Crystal; Space group; observed; Functional; Remark; Result
Zr3Be4Si2; No. 164; -; r2SCAN meta-GGA; the magnetic order is undecided; "maximum local magnetic moment 0.11 μB; J_s 0.00 T; absolute spin polarisation at the Fermi level 0.00 %; min(E_non-FM) − E_FM -1 meV per magnetic atom"
Rb3Sr5Ru4MoRe3O32; No. 81; -; r2SCAN meta-GGA; -; "maximum local magnetic moment 0.81 μB; J_s 0.00 T; min(E_non-FM) − E_FM -4 meV per magnetic atom"
Sr15Ag4O24; No. 3; -; r2SCAN meta-GGA; -; "maximum local magnetic moment 0.28 μB; J_s 0.00 T; min(E_non-FM) − E_FM -3 meV per magnetic atom"
Sr16Mn8O29; No. 1; -; r²SCAN+U; -; "maximum local magnetic moment 3.19 μB; J_s 0.00 T; min(E_non-FM) − E_FM -27 meV per magnetic atom"
Co5Ni7; No. 65; -; r2SCAN meta-GGA; -; "maximum local magnetic moment 2.03 μB; J_s 1.31 T; absolute spin polarisation at the Fermi level 67 %; min(E_non-FM) − E_FM 73 meV per magnetic atom"
FeAlB2As4O16; I-4; -; r²SCAN+U; the magnetic order is undecided; "maximum local magnetic moment 3.83 μB; J_s 0.18 T; min(E_non-FM) − E_FM -0.1 meV per magnetic atom"
LiFeO2; No. 186; LiFeO2 (tetragonal, I41/amd): ordered moment = 4.5 μB (for Fe, 77 K); HSE06 hybrid DFT; -; "maximum local magnetic moment 4.03 μB; J_s 0.00 T; min(E_non-FM) − E_FM -2 meV per magnetic atom"
Ca7Cu16NiO32; No. 3; -; HSEsol; the magnetic order is undecided; "maximum local magnetic moment 1.70 μB; J_s 0.04 T"